Computed values

Within DFT-PBEsol, MoInS2 (P-6m2, No. 187) is found to have a density ρ of 5.82 g/cm^3 and an electronic DOS g(EF) of 0.40 per eV per atom.
Within r²SCAN+rVV10, Na3AlAs2 (Ibam) is found to have a density ρ of 2.88 g/cm^3, a formation energy with respect to competing phases of -40 meV per atom and an E_coh of 2.86 eV atom⁻¹. As measured, it has a density of 2.8 g/cm³ (orthorhombic, calculated from lattice parameters, X-ray).
Within DFT-r2SCAN, InF3 (indium trifluoride) (R-3c, No. 167) is found to have a density ρ of 4.82 g/cm^3, a formation energy with respect to competing phases of -919 meV per atom and an E_coh of 4.06 eV atom⁻¹. Experimentally, InF3 (R-3c) has a density of 4.39 g/cm³ (hexagonal, 298 K) and a cohesive energy of 4.31 eV per atom (heats of formation).
Ti2HgSi2N5 (P3m1, No. 156) was studied in r²SCAN+rVV10, where its density ρ equals 6.05 g/cm^3, its E_coh equals 5.79 eV atom⁻¹ and its electronic DOS g(EF) equals 0.163 per eV per atom.
Within DFT-r2SCAN, FeGdCaH6 (F-43m, No. 216) is found to have a density ρ of 5.08 g/cm^3, a formation energy with respect to competing phases of 57 meV per atom, an E_coh of 3.30 eV atom⁻¹ and an electronic DOS g(EF) of 0.29 per eV per atom.
Ga5ZnSe6 (P-3m1, No. 164) was studied in r²SCAN+D4, where its density ρ equals 5.01 g/cm^3 and its formation energy with respect to competing phases equals 38 meV per atom.
Within optB86b-vdW, K2NbOBr5 (Imm2) is found to have a density ρ of 3.65 g/cm^3.
SnTl2Na (Fm-3m, No. 225) was studied in DFT-r2SCAN, where its density ρ equals 8.17 g/cm^3, its E_coh equals 2.21 eV atom⁻¹ and its electronic DOS g(EF) equals 0.399 per eV per atom.
Th2Nd3C4 (Immm, No. 71) was studied in DFT-r2SCAN, where its density ρ equals 8.15 g/cm^3, its formation energy with respect to competing phases equals 92 meV per atom and its electronic DOS g(EF) equals 0.37 per eV per atom.
V2AlCoO8 (Cm, No. 8) was studied in DFT-r2SCAN, where its density ρ equals 4.13 g/cm^3, its formation energy with respect to competing phases equals 12 meV per atom and its E_coh equals 5.78 eV atom⁻¹.
TiS (titanium monosulphide) (P-6m2, No. 187) was studied in r²SCAN+rVV10, where its density ρ equals 4.51 g/cm^3, its formation energy with respect to competing phases equals -149 meV per atom, its E_coh equals 5.69 eV atom⁻¹ and its electronic DOS g(EF) equals 0.14 per eV per atom. As measured, TiS (P63/mmc) has a density of 4.46 g/cm³.
Within DFT-r2SCAN, KBiTi2O6 (P1) is found to have a density ρ of 5.88 g/cm^3 and an E_coh of 5.61 eV atom⁻¹. As measured, K0.5Bi0.5TiO3 (alloy, tetragonal, P4mm) has a density of 5.77 g/cm³ (ceramic, 298 K, X-ray density, powder XRD Rietveld).
Cs2GeO3 (caesium metagermanate) (Cmcm, No. 63) was studied in r²SCAN+rVV10, where its density ρ equals 4.91 g/cm^3, its formation energy with respect to competing phases equals 32 meV per atom and its E_coh equals 4.28 eV atom⁻¹.
Within DFT-r2SCAN, Cu2LiAs2 (I4/mmm, No. 139) is found to have a density ρ of 5.72 g/cm^3, an E_coh of 3.26 eV atom⁻¹ and an electronic DOS g(EF) of 0.202 per eV per atom.
Within r²SCAN+U, Eu2CuCoO6 (C2/m) is found to have a density ρ of 7.80 g/cm^3, a formation energy with respect to competing phases of 50 meV per atom and an electronic DOS g(EF) of 0.37 per eV per atom.
Within r²SCAN+rVV10, NaK2PO4 (I-42m, No. 121) is found to have a density ρ of 2.57 g/cm^3, a formation energy with respect to competing phases of 130 meV per atom and an E_coh of 4.54 eV atom⁻¹.
IrLi2H2 (I4/mmm, No. 139) was studied in DFT-r2SCAN, where its density ρ equals 7.70 g/cm^3, its formation energy with respect to competing phases equals 110 meV per atom, its E_coh equals 3.34 eV atom⁻¹ and its electronic DOS g(EF) equals 0.21 per eV per atom.
Within optB86b-vdW, InBr (indium monobromide) (P4/nmm, No. 129) is found to have a density ρ of 5.26 g/cm^3 and a formation energy with respect to competing phases of 29 meV per atom. Experimentally, InBr (orthorhombic, Cmcm) has a density of 4.96 g/cm³.
Within DFT-PBEsol, Sc2SCl2 (P-3m1) is found to have a density ρ of 3.02 g/cm^3 and an electronic DOS g(EF) of 0.42 per eV per atom.
Within r²SCAN+rVV10, CdBa2Te (Fm-3m, No. 225) is found to have a density ρ of 5.86 g/cm^3, a formation energy with respect to competing phases of 291 meV per atom, an E_coh of 3.01 eV atom⁻¹ and an electronic DOS g(EF) of 1.00 per eV per atom.
Within DFT-r2SCAN, Lu2ReO4F5 (C2/c) is found to have a density ρ of 5.89 g/cm^3, a formation energy with respect to competing phases of 109 meV per atom and an E_coh of 5.94 eV atom⁻¹.
Within rev-vdW-DF2, SbSeI (antimony selenide iodide) (Pnma, No. 62) is found to have a density ρ of 5.69 g/cm^3 and a formation energy with respect to competing phases of -36 meV per atom. Measurements on it find a density of 5.8 g/cm³ (single crystal).
TiMgB4 (Immm, No. 71) was studied in DFT-r2SCAN, where its density ρ equals 3.57 g/cm^3, its formation energy with respect to competing phases equals 72 meV per atom, its E_coh equals 5.76 eV atom⁻¹ and its electronic DOS g(EF) equals 0.24 per eV per atom.
Within DFT-r2SCAN, GaNb3HfC3 (R3m, No. 160) is found to have a density ρ of 8.88 g/cm^3 and an electronic DOS g(EF) of 0.459 per eV per atom.
Within r²SCAN+rVV10, KCsTe3 (Imm2, No. 44) is found to have a density ρ of 4.62 g/cm^3, a formation energy with respect to competing phases of 23 meV per atom and an E_coh of 2.71 eV atom⁻¹.
Mo3HgTe2Se4 (P-6m2, No. 187) was studied in r²SCAN+rVV10, where its density ρ equals 7.30 g/cm^3, its formation energy with respect to competing phases equals 50 meV per atom and its E_coh equals 3.95 eV atom⁻¹.
Si3B4O12 (I-43d, No. 220) was studied in r²SCAN+rVV10, where its density ρ equals 2.08 g/cm^3, its formation energy with respect to competing phases equals 50 meV per atom and its E_coh equals 6.64 eV atom⁻¹.
Within DFT-r2SCAN, Rh4YLi (R-3m, No. 166) is found to have a density ρ of 8.50 g/cm^3, a formation energy with respect to competing phases of 43 meV per atom, an E_coh of 5.00 eV atom⁻¹ and an electronic DOS g(EF) of 0.96 per eV per atom.
RhTeCl (C2/m, No. 12) was studied in r²SCAN+rVV10, where its density ρ equals 6.33 g/cm^3, its formation energy with respect to competing phases equals -39 meV per atom and its E_coh equals 3.92 eV atom⁻¹.
HfNaF5 (Cmcm, No. 63) was studied in DFT-r2SCAN, where its density ρ equals 4.90 g/cm^3, its formation energy with respect to competing phases equals 17 meV per atom and its E_coh equals 5.50 eV atom⁻¹.
Within DFT-r2SCAN, Ti2PtH2 (I4/mmm) is found to have a density ρ of 9.39 g/cm^3, an E_coh of 4.63 eV atom⁻¹ and an electronic DOS g(EF) of 0.555 per eV per atom.
IrRh3Sr2 (R-3m, No. 166) was studied in DFT-r2SCAN, where its density ρ equals 9.85 g/cm^3, its formation energy with respect to competing phases equals 1 meV per atom, its E_coh equals 4.79 eV atom⁻¹ and its electronic DOS g(EF) equals 0.79 per eV per atom.